First-principles data

## CaZn2AlSi [Imm2]
PET-OMat-S (machine-learned potential) results
bulk modulus K: 64 GPa

## Ni3In2Sn [P6/mmm]
SevenNet-0 (machine-learned potential) results
bulk modulus K: 113 GPa

## SrAcAlO4 [I4mm]
GGA-PBEsol results
bulk modulus K: 151 GPa

## Ra3SrTe4 [Cmmm]
PET-MAD-S 1.6 (machine-learned potential) results
bulk modulus K: 26 GPa

## ZnNbCu4 [F-43m]
GGA-PBEsol results
bulk modulus K: 168 GPa

## Ca2Tl3Al [Cm]
MACE-MPA-0 (machine-learned potential) results
bulk modulus K: 33 GPa

## Ba2CaPbTe4 [P2/m]
SevenNet-l3i5 (machine-learned potential) results
bulk modulus K: 30 GPa

## ScHfIr2 [Cmmm]
GGA-PBEsol results
bulk modulus K: 203 GPa

## Rb2PdH6 [Fm-3m]
DFT-LDA results
bulk modulus K: 19 GPa

## ordered Cd0.8Zn0.2Se0.4Te0.6 [Imm2]
Stillinger-Weber (force field) results
bulk modulus K: 48 GPa

## SrLa2SnO6 [R3]
GGA-PBEsol results
bulk modulus K: 105 GPa

## Li9BiSb2 [Immm]
PET-OMAD-S (machine-learned potential) results
bulk modulus K: 31 GPa